We ran GGA-PBEsol on OsLaH6 (R-3m) and found that its DOS near EF (about ±0.2 eV) is 0.299 states/eV per atom, its spin polarization near the Fermi level is -17.82 %, its polycrystalline shear modulus in the Voigt-Reuss-Hill approximation is 15.31 GPa, its isotropic Young's modulus in the Voigt–Reuss–Hill (VRH) scheme is 42.48 GPa, its c11 is 142.9 GPa and its c12 is 47.35 GPa.

We ran HSE on MoWNbTa (I4/mmm) (-1% biaxial strain in the (001) plane) and found that its average volume per atom is 16 Å³ per atom.

We ran r²SCAN on NiK2Br5 (I4mm) (remark: doubtful) and found that its conduction-band effective mass is 1.68 m_e.

When Mg2LiBa (P4/mmm) is calculated with HSE, the lowest q = 0 optical phonon frequency ν_opt (minus sign if imaginary) is -75.05 cm^-1.

We ran SG4 on chalcopyrite-type CuPN2 and found that its average volume per atom is 9 Å³ per atom.

When CrSr2O2Cl2 (I4/mmm) is calculated with PBEsol+DMFT (remark: not the ground state), the largest long-lived d-shell local moment in the paramagnetic state is 3.844 μB and the maximum short-time (τ = 0) d-shell moment is 3.907 μB.

We ran optB88-vdW on ZrNbN2 (P4/mmm) and found that its average volume per atom is 11 Å³ per atom.

We ran PET-OMAD-S (machine-learned potential) on B2Al4P3As3 (P3m1) (remark: without LO-TO splitting) and found that its ω_max(Γ) is 620 cm^-1.

We ran GGA-PBEsol on rock-salt ZrN (Fm-3m) (+6.75% shear strain between [001] and [110]) (remark: without LO-TO splitting) and found that its ω_max(Γ) is 503 cm^-1.

We ran AK13 on ZnNaRbO2 (C2/m) (remark: doubtful) and found that its directional harmonic mean hole mass ⟨1/mh*⟩⁻¹ is 1.779 m_e.

We ran r²SCAN+SOC on ZnZr (Pnma) and found that its DOS near EF (about ±0.2 eV) is 0.573 states/eV per atom.

We ran r²SCAN on Si3C (P-3m1) (+3% uniaxial strain along [11-20], other dimensions held) (remark: without LO-TO splitting) and found that its ω_max(Γ) is 734 cm^-1.

We ran GGA-PBEsol on La2AlInO6 (R-3) and found that its mean high-frequency relative permittivity is 4.840, its direction-averaged n(0) is 2.200 and its refractive index difference ne − no is -0.086.

When SnRuMg2 (P63/mmc) is calculated with GGA-PBEsol, the DOS near EF (about ±0.2 eV) is 0.602 states/eV per atom, the polycrystalline shear modulus in the Voigt-Reuss-Hill approximation is 38.92 GPa, the isotropic Young's modulus in the Voigt–Reuss–Hill (VRH) scheme is 102.3 GPa, the c11 is 180.3 GPa, the c12 is 105.6 GPa and the c13 is 40.31 GPa.

When Al3CuY2 (Cm) is calculated with MACE-MPA-0 (machine-learned potential), the average volume per atom is 20 Å³ per atom.

When cesium niobate (R3m) is calculated with HSE12, the calculated band gap is 5.3 eV.

When TiIn2CaO6 (R3) is calculated with MACE-MPA-0+D3(BJ) (machine-learned potential), the polycrystalline shear modulus in the Voigt-Reuss-Hill approximation is 56.00 GPa, the isotropic Young's modulus in the Voigt–Reuss–Hill (VRH) scheme is 149.0 GPa, the c11 is 244.2 GPa, the c12 is 128.7 GPa, the c13 is 93.70 GPa and the c33 is 208.8 GPa.

When η-Ti3N2 (at 20 GPa) is calculated with GGA-PBEsol (remark: without LO-TO splitting), the ω_max(Γ) is 631 cm^-1.

When YBa3 (P-6m2) is calculated with HSE, the DOS near EF (about ±0.2 eV) is 1.520 states/eV per atom.

When beta′-molybdenum trioxide (+2% biaxial strain in the (001) plane) is calculated with GGA-PBEsol, the E_strained − E_unstrained is 2.451 meV per atom and the average in-plane normal stress (+ tensile, − compressive) is 1.454 GPa.

We ran MS0 on GaBNAs (P-6m2) (-3% biaxial strain in the (0001) plane, other dimensions held) and found that its calculated lowest direct bandgap is 0.475 eV.

We ran AM05 on LuSr2PO6 (Fm-3m) and found that its directional harmonic mean hole mass ⟨1/mh*⟩⁻¹ is 1.504 m_e.

When AuCuIn2O4 (P-6m2) (at 4 GPa) is calculated with HISS (remark: without LO-TO splitting), the ω_max(Γ) is 764 cm^-1.

We ran BEEF-vdW on V5Ti (P2/m) and found that its DOS near EF (about ±0.4 eV) is 1.733 states/eV per atom.